First-principles data

Crystal, System, Theory, Remark, Activation energy measured from the first image of the path [eV], Relative energy of the TS (separated reactants = 0) [eV], "Largest energy rise from any state to any later state along the reaction coordinate, including product desorption [eV]"
α-cristobalite SiO2(101) with 4.9 single silanols per nm², "reaction O-H* + Ti(NEtMe)4 → O-Ti(NEtMe)3* + HNEtMe (first ligand exchange), 1.63 nm² cell", HSE06-D3(BJ)//r²SCAN+rVV10 with a ωB97M-V cluster correction, r2SCAN+rVV10 missed its lab check on barriers; a higher saddle may lie on the way; the saddle covers only a later part of the step, 0.16, -1.26, 0.32